Calculated properties

At the r²SCAN+rVV10 level, rhombohedral Hg1 K4 Sb2 in R-3m, #166 (remark: without LO-TO splitting) shows an ω_max(Γ) of 192 cm-1.